First-principles data

NH2-terminated α-cristobalite SiO2(101) (4.9 NH2/nm²), band of the N-H stretch of NH bonded to Hf and Si (one mode per cell) at the reacting site after the step N-H* + HfCl4 → N-HfCl3* + HCl, 1.6 nm² cell by rev-vdW-DF2 (remark: one of several forms of this termination; the product may have lower forms) -> average length of the stretching bonds 1.035 Å
H/Si(100)-(2×1) at 1 ML coverage (one H on each dimerized Si), band of the Si-H stretch of SiH bonded to three Si (2 modes per cell) at the reacting site before the step Si-H* + HfI4 → Si-HfI3* + HI, 1.2 nm² cell by r2SCAN+rVV10 -> average length of the stretching bonds 1.493 Å, bond-projected interatomic force constant in Cartesian coordinates 16.1 eV/Å²